First-principles data

compound  symmetry  case  method  DOS near E$_{F}$ (about ±0.4 eV) [states/eV per atom]
TiCo2As2  P-3m1  -  PBEsol  0.842
V6IrGa  Pm-3  neutral V-on-Ir antisite, 32-atom cell  r2SCAN+SOC  0.884
Ta$_{3}$NbW$_{2}$Ru$_{2}$  Pmm2  -  AM05  0.574
Ti2RhPtCu2Al2  P-4m2  Ag substituting for Pt, 1 in 4  r²SCAN  0.500
LaScNi$_{2}$Ga$_{2}$  P$\bar{3}$m1  neutral gallium on the scandium site, 24-atom cell  HSE06  0.501
Cu$_{11}$In$_{9}$  P2/m  indium-site zinc (site 1 of 5), 1 in 18  vdW-DF2  0.265
In$_{5}$NAs$_{3}$Sb  R3m  antimony-site selenium, 1 in 4  HSE06  0.055
NbSnS3Se  P3m1  Pb substituting for Sn (next to 6 S), 1 in 6  BEEF-vdW  0.386
La$_{4}$SbSe$_{3}$  I4/mmm  antimony-site lead, 1 in 5  PBEsol  0.550
La$_{2}$AgZn$_{4}$Ge$_{3}$  P$\bar{4}$m2  neutral zinc on the lanthanum site, 30-atom cell  r2SCAN+SOC  0.261
Ti4SiN2  Cmcm  -  HSE06  0.385
Pt$_{2}$Al$_{3}$  P$\bar{3}$m1  platinum-site indium, 3.57% In  PBEsol  0.169
r-TiAl$_{2}$  -  titanium-site palladium, 1 in 8  r²SCAN  0.430
TaMo$_{3}$Se$_{4}$S$_{2}$Te$_{2}$  Cm  -  rev-vdW-DF2  0.345
Ti$_{2}$Rh  I4/mmm  titanium-site copper, 1 in 18  BLYP  0.834
Ag7PdAl  Imm2  -  LAK  0.266